{"compound": "polar orthorhombic (Pca21) ZrO2 with Ce on 6.25% of the cation sites", "system": "(111) film at -3% biaxial strain, one quasi-random Zr30Ce2O64 cell, uniform polarization reversal through the tetragonal structure", "method": "r2SCAN+rVV10", "mean travel of the anions relative to the cations [Å]": 0.598, "effective charge of an anion over its travel [e]": -1.97}
{"compound": "bare (110)-oriented tungsten surface", "system": "C atom (in C4H10Ga; bonded to 3 H and C; C-C 1.53 Å) of reacted GaEt3 (split into C4H10Ga (on W) and C2H5 (on W)), coverage 0.88 per nm²", "method": "RPBE ΔSCF on r2SCAN+rVV10 geometries", "remark": "its lab check passed, but had no case like this; other products may be lower; a charge-transfer final state, so the main line may lie higher", "core-level C 1s binding energy (from the Fermi level, calibrated to one measured line) [eV]": 284.71}
{"compound": "Ru (0001), bare", "system": "tricarbonyl(trimethylenemethane)ruthenium adsorbed on a full inhibitor layer of acetic acid (bound by AcOH → C2H3O2* + ½ H2; 7.6 per nm²), 1.57 nm² cell, gas at 10 Pa", "method": "transition-state theory on r2SCAN+rVV10", "remark": "not checked against measurements; with estimated vibrations", "log10 of the equilibrium fractional coverage by the intact molecule, ignoring reactions (250 °C)": -10.7}
{"compound": "Al", "space_group": "Fm-3m", "system": "glide on (111) with slip vector 1/6[11-2], under 2% tensile biaxial strain in the plane", "method": "RPBE on r2SCAN geometries", "remark": "not checked against measurements", "unstable stacking fault energy (relaxed only along the normal) [mJ/m²]": 160, "fault energy after the whole slip (relaxed only along the normal) [mJ/m²]": 119}